Computed values

At the r²SCAN level, Sc3VO (space group P4/mmm) shows a calculated Eg of 0.00 eV.

According to r2SCAN+U, MnHfF6 (space group Fm-3m) has a calculated density of 4.15 g/cm^3 and an energy relative to the most stable decomposition products of 0 meV atom⁻¹. When it is measured, the density is 4.25 g/cm³ (X-ray density, X-ray powder diffraction).

According to the study of adsorption in HSE06+D4 (starting from r2SCAN's structures), the (111) surface of Cs2MnCl6 (space group Fm-3m) has an E_ads of CO (HSE06+D4) of -0.16 eV.

According to HSE, Sr₅Sn₂P₆ (space group Pbam, #55) has a net magnetic moment μ of 0.00 μB/atom.

At the r2SCAN+rVV10 level, a (201̄)-oriented InV₂O₆ surface (space group C2/m, #12) (remark: perhaps lowered by a distortion) shows a specific surface energy of 1.06 J/m^2.

At the the study of a defect (r2SCAN, along one configuration coordinate) level, a cobalt dopant on a germanium site (Co_Ge) in Bi₂Ge₃O₉ (space group P6₃/m, #176) shows a full width at half maximum of the defect emission at 300 K of 0.62 eV and a defect electron-phonon coupling strength (Huang-Rhys S) of 12.2.

According to r²SCAN, CuTl₂As (space group Cmcm, #63) has a calculated density of 8.81 g/cm^3, an energy relative to the most stable decomposition products of 57 meV atom⁻¹, a cohesive energy per atom of 2.73 eV per atom and a DOS at EF of 0.19 per eV per atom.

According to r2SCAN+rVV10, barium indium niobate (Ba₂InNbO₆) (space group Fm3̄m, #225) has a calculated density of 6.77 g/cm^3, an energy relative to the most stable decomposition products of -68 meV atom⁻¹ and a cohesive energy per atom of 6.08 eV per atom.

According to HSE, Pb₂As₂Te₅ (space group P3̄m1, #164) has a calculated direct gap Eg^dir of 0.74 eV and a calculated E_gap with SO coupling of 0.26 eV.

According to RPBE, the (100) surface of SnBi (space group I-4m2) has a WF of 4.01 eV.

At the r²SCAN level, Ra₅Ta₄O₁₅ (space group P3̄m1, #164) shows a bulk modulus B0 of 119 GPa.

At the r2SCAN+rVV10 level, Zr₄Zn₂N (space group Fd3̄m, #227) shows a bulk modulus B0 of 139 GPa.

At the r²SCAN level, ScRhSi₂ (space group Pnma, #62) shows a calculated density of 5.61 g/cm^3, an energy relative to the most stable decomposition products of -33 meV atom⁻¹, a cohesive energy per atom of 5.65 eV per atom and a DOS at EF of 0.17 per eV per atom. As measured, ScRhSi2 (Pnma) has a density of 5.62 g/cm³ (ordered YZn3 type, from lattice constants, X-ray diffraction).

At the r2SCAN+rVV10 level, a (010)-oriented BeSnAsP surface (space group Cc, #9) shows an IP of 5.23 eV.

According to r²SCAN, Y16CuW7O48 (space group P1) has a calculated Eg of 0.88 eV.

At the r²SCAN level, MnGe₅₃ (space group F4̄3m, #216) shows a maximum local magnetic moment of 3.64 μ_B, a Js of 0.03 T, an absolute value of the spin polarization at EF of 36 % and an energy advantage of parallel spin alignment over the best alternative arrangement of 63 meV per magnetic atom.

According to r²SCAN, a nickel interstitial (Niᵢ) in Cr₅N₆ (space group P6₃/mcm, #193) (remark: may include the filling of a band) has an E_bind (single Ni interstitial) of -0.99 eV.

At the r2SCAN+rVV10 level, LiSbF6 (space group R-3) shows a formation energy of -2.78 eV per atom.

According to r²SCAN, a (100)-oriented InMo₆Se₄S₄ surface (space group P1, #1) has a specific surface energy of 0.39 J/m^2.

According to r²SCAN, Ta3GaSi (space group Pmc21) has an area-weighted mean surface energy from the Wulff construction of 2.46 J/m^2, a Wulff shape flatness of 1.02, an elongation of the equilibrium crystal shape of 1, a sphericity (Wulff construction) of 0.96 and a formation energy E_f of 5 nm NPs of -0.208 eV per atom.

According to r2SCAN+rVV10, a (112̄8)-oriented La₄Pt₃Te surface (space group P6₃/mmc, #194) has a WF of 2.97 eV.

At the r²SCAN level, a (0001)-oriented PbInO₂ surface (space group R3̄m, #166) shows a WF of 2.55 eV.

According to r²SCAN, a (031)-oriented Y₃Ge₅ surface (space group Fdd2, #43) has a H₂ adsorption energy ΔE_ads in the molecular state from r2SCAN of -0.21 eV.

At the r²SCAN level, a (110)-oriented MgCdZn₂Te₄ surface (space group I4̄2m, #121) shows a specific surface energy of 0.31 J/m^2.

According to the study of a molecule's splitting in DFT (r2SCAN, on a path from the gas that only a learned potential relaxed), a (101̄4)-oriented UZrC₂ surface (space group R3̄m, #166) (remark: on (10−14)) has a dissociative adsorption barrier of gas-phase H₂O (r2SCAN) of 0.00 eV.

At the the study of adsorption in HSE06+D4 (starting from r2SCAN's structures) level, a (010)-oriented ZnNiGe₂O₆ surface (space group C2/c, #15) shows an E_ads of OH (HSE06+D4) of 1.48 eV.

At the r2SCAN+rVV10 level, the (001) surface of PtGa3(NO2)4(NO3)16 (space group C2) (remark: perhaps lowered by a distortion) shows a specific surface energy of 0.20 J/m^2.

According to r²SCAN, a (112̄3)-oriented Hf₂V₃Co surface (space group R3̄m, #166) (nonmagnetic calculation) has a WF of 3.76 eV.

According to r2SCAN+rVV10, a neutral N vacancy in Li2ZrN2 (space group P-3m1) (N-rich) has a ΔEf of 4.57 eV.

According to GGA-PBEsol, a (011)-oriented NdMg₅Ni surface (space group Cmcm, #63) (nonmagnetic calculation) has a specific surface energy of 1.01 J/m^2.

According to r2SCAN+rVV10, a (100)-oriented CuInSnSe₄ surface (space group I4̄, #82) has a specific surface energy of 0.54 J/m^2.

At the r2SCAN+rVV10 level, La₄Se₂I₃ (space group P3̄m1, #164) shows a formation energy of -1.84 eV per atom.